Computed values

Crystal  Space group  Theory  Theoretical electronic band gap [eV]  observed
K₂AsP₂  Fmmm, no. 69  HSE06 hybrid DFT  1.1  -
chalcopyrite InGaAs₂  -  HSE06 hybrid DFT  0.8  Ga0.5In0.5As (alloy, F-43m): band gap = 0.72 eV (polycrystal, 300 K, direct, n = 5e16 to 2.5e18 cm-3, photoconductivity)
SnF₂  Pbcn, no. 60  r2SCAN meta-GGA  3.4  -
RbMgBi  P4/nmm, no. 129  HSE06 hybrid DFT  0.9  -
Cu3Mg3HgSbO8  R-3m  HSE06 hybrid DFT  2.6  -
pre-perovskite PbTiO₃  -  r2SCAN meta-GGA  2.6  -
Ba₂IrPtSi₂  P2₁, no. 4  r2SCAN meta-GGA  0.0  -
Ni₃Mn₃V₄O₁₆  C2, no. 5  r2SCAN+U  2.0  -